Computed values

Q: What does ωB97M-V//r²SCAN+rVV10 give for AlMe2Cl adsorbed on β-Si3N4(0001) with 6.0 Cl and 6.0 NH per nm² (coverage 0.67 per nm², intact) (remark: not checked against measurements; counts from the monomer, though the vapour can be largely dimers; at best metastable, as a reacted form is lower in r2SCAN+rVV10)?
A: The electronic adsorption energy ΔE_ads, exothermic negative is -0.47 eV.

Task: estimate the r²SCAN ΔSCF on r²SCAN+rVV10 geometries result for a C atom (in C10H10Hf; bonded to H, 2 C and Hf; one of 7 alike) of reacted HfCp2Me2 (split into C10H10Hf (on W) and 2 × CH3 (on W)) on clean (110) surface of tungsten (coverage 0.88 per nm²) (remark: not checked against measurements; other products may be lower).
Answer: core-level C 1s binding-energy shift (relative to C bonded to H, 2 C and Hf in gaseous HfCp2Me2, after adding the adsorbate-free surface's work function) -0.56 eV, initial-state part of the C 1s shift (relative to C bonded to H, 2 C and Hf in gaseous HfCp2Me2, after adding the adsorbate-free surface's work function) 1.66 eV and final-state (screening) part of the C 1s shift (relative to C bonded to H, 2 C and Hf in gaseous HfCp2Me2, after adding the adsorbate-free surface's work function) -2.22 eV

Task: estimate the HSE06 on r²SCAN geometries result for an In atom (bonded to 6 O; 2.21 Å from the defect) at an O vacancy (charge +2; the missing O was bonded to 2 In and 2 Ga; nearest metals In at 2.2 Å, Ga at 2.4 Å, In at 2.5 Å, Ga at 2.6 Å and Ga at 3.4 Å) in In-Ga-O in the amorphous phase (In:Ga at. ratio 3:1) (remark: such values missed their lab check, which had only other elements; a learned potential made the glass; includes a lasting rearrangement of the glass).
Answer: ¹¹⁵In NMR quadrupolar coupling parameter C_Q -186 MHz

Q: What does HSE06 (partly with r²SCAN force constants) + T-matrix and Boltzmann transport give for Bi_{C} in zinc blende CSi (charge +1, no free-carrier scattering, 1e20 defects/cm³) (remark: the same calculation in r2SCAN missed its lab check on dopants that give free carriers; the defect's scattering is probably a little low)?
A: The average inverse relaxation time for phonon-defect scattering at 2 THz (force-constant change ΔK only) is 0.097 ns⁻¹, the average inverse relaxation time for phonon-defect scattering at 3 THz (force-constant change ΔK only) is 0.56 ns⁻¹, the average inverse relaxation time for phonon-defect scattering at 4 THz (force-constant change ΔK only) is 2.2 ns⁻¹, the average inverse relaxation time for phonon-defect scattering at 6 THz (force-constant change ΔK only) is 23 ns⁻¹, the average inverse relaxation time for phonon-defect scattering at 8 THz (force-constant change ΔK only) is 200 ns⁻¹ and the average inverse relaxation time for phonon-defect scattering at 12 THz (force-constant change ΔK only) is 100 ns⁻¹.

Task: estimate the RPBE//r²SCAN+rVV10 result for the reaction SiHCl2* → SiCl2* + H* (decomposition of an adsorbed fragment; the group's H moves to a surface Si atom that is three or more bonds from its site, and its Si atom bonds to a surface Si atom that is two bonds from its site) at the two atoms of one dimer (Si-SiHCl2 and Si-H) on Si(001)-(2×1) with no spectator adsorbates around the reaction site (2.36 nm² cell) (remark: not checked against measurements).
Answer: reaction energy (ΔE_rxn) -0.71 eV

Task: estimate the r2SCAN result for the Cu(111)/bcc Ta(110) CSL heterointerface containing In (one solute atom per 0.78 nm², matched at 14:10 surface cells, rotated by 10.2°, Ta strained by 3.1% and -2.7%) (remark: this method missed its lab check; an idealized interface, with no sites tried inside the Ta; the conductor would break within itself first).
Answer: free-surface minus interface segregation energy per solute atom (Rice-Wang, negative = embrittling), with the solute on the Cu fracture surface -0.91 eV and ΔW_sep per unit area, solute staying with the Cu slab on separation -0.19 J/m^2

Q: What does B3LYP-D4/C-PCM with no outer waters give for aqueous [Ga(CN)(H2O)5]²⁺ (octahedral, singlet, ligand bound by 1 C; ligand, in any protonation state: cyanide)?
A: The bond length between Ga and the ligand C atom is 2.010 angstrom, the length of the shortest Ga–OH₂ bond is 2.026 angstrom and the longest Ga–O(aqua) distance is 2.042 angstrom.

Task: estimate the LAK on r²SCAN geometries result for a Zn atom (bonded to 4 O; 2.82 Å from the defect) at an O vacancy (charge +2; the missing O was bonded to 1 In, 1 Ga and 1 Zn; nearest metals In at 2.6 Å, Zn at 2.7 Å, Zn at 2.8 Å, Ga at 2.9 Å and In at 3.1 Å) in amorphous InGaZnO4 (cooled at 270 K/ps) (remark: such values missed their lab check; a learned potential made the glass; includes a lasting rearrangement of the glass).
Answer: nuclear quadrupole coupling constant C_Q of ⁶⁷Zn 28.4 MHz